PBEsol on HSE06 geometries gives substitutional nitrogen on the oxygen site paired with substitutional chlorine on the oxygen site (N_O–Cl_O) in monoclinic zirconium(IV) oxide (charge state +1, total spin 1/2, O sites with CN = 3 (avg. O–Zr 2.09 Å) and CN = 3 (avg. 2.09 Å), point group ≈ C1) (remark: this charge is never the stable one) a total spin-up minus spin-down population of the Cl atoms of 0.00 electrons, a total spin-up minus spin-down population of the N atoms of 0.78 electrons, a total spin-up minus spin-down population of the O atoms of 0.22 electrons and a total spin-up minus spin-down population of the Zr atoms of 0.00 electrons.